Computed values

Crystal  Space group  Case  Theory  Result  expt.
Cs3 O8 Ta1  I-42m, No. 121  -  r2SCAN meta-GGA  formation enthalpy -1.57 eV/atom  -
Fe7 Ge6 Mg4  Im-3m, No. 229  -  DFT (PBE)  magnetic moment per atom 0.55 μ_B/atom  -
Cs2MnP2O7  Pmmn  bands: r2scan  constrained RPA (on r2SCAN's bands without spin)  cRPA Hubbard U for the frontier d bands 6.4 eV; Hund's exchange JH of the frontier d bands from constrained RPA 0.53 eV; U_cRPA/W for the frontier d states 2.06; ratio of the intersite electron-transfer energy cost to the hopping-induced orbital broadening 10.39  -
Br2 Co1 Se1  Fdd2, No. 43  -  r2SCAN+rVV10  formation enthalpy -0.36 eV/atom  -
Cs1 F4 Rb3  Pm-3m, No. 221  -  DFT (PBE)  density 3.85 g/cm³; energy above the convex hull of competing phases 11 meV per atom; cohesive energy per atom 3.59 eV/atom  -
Ba5 C2 Mn6 P6  I4/mmm, No. 139  -  r2SCAN meta-GGA  maximum atomic magnetic moment μ_max 3.75 μ_B; saturation magnetization 0.00 T; magnitude of the spin polarisation of the Fermi-level density of states 0.0 %; energy advantage of parallel spin alignment over the best alternative arrangement -417 meV per magnetic atom  -
H4 K2 Sc1  I4/mmm, No. 139  -  r2SCAN meta-GGA  formation enthalpy -0.34 eV/atom  -
delta-TiH₂  Fm-3m, No. 225  -  r2SCAN meta-GGA  density 3.85 g/cm³; energy above the convex hull of competing phases -60 meV per atom; density of states at the Fermi level 0.48 per eV per atom  density 3.75 g/cm³ (fcc)